According to r2SCAN+SOC, AuCu2Sn4 [C2/m] has a density of states N(E) averaged over approximately EF ± 0.2 eV of 0.368 states/eV per atom.